Compound  Symmetry  System  Functional  Calculated E_LUMO − E_HOMO [eV]
monoclinic In2GaAlP4  Cm  neutral P-site vacancy (site 7 of 8), periodic cell with 32 atoms  DFT (LDA)  0.000
trigonal Sc2AlN3  P-3m1  neutral N-site vacancy (next to 6 Sc), periodic cell with 24 atoms  DFT-PBE  0.000